Computed values

Crystal & System & Theory & Remark & ⁷¹Ga quadrupolar coupling constant C_Q [MHz] & Electric field gradient asymmetry parameter \\
\hline
InGaZnO₄ (amorphous, quench rate = 270 K/ps) & Ga atom (with a share of the trapped electrons; neighbours O at 1.85, 1.98, 2.02 and 2.20 Å; nearest metal In at 2.74 Å; 1.72 Å from the defect) at an O vacancy (charge 0; the missing O was bonded to 1 In, 2 Ga and 1 Zn; nearest metals In at 1.2 Å, Ga at 1.7 Å, Ga at 2.3 Å, Zn at 2.6 Å and In at 3.6 Å) & LAK on r2SCAN geometries & such values missed their lab check; a learned potential made the glass & -21.1 & 0.27 \\